Simulation summary

cubic IrNb3 [#223] | RPA, on the same equation | energy given off on taking up H2 by the RPA: 0.34 eV per molecule
tetragonal Be2Nb3 [#127] | the RPA on a reaction (on r²SCAN's orbitals) | energy given off on taking up H2 by the RPA: 1.17 eV per molecule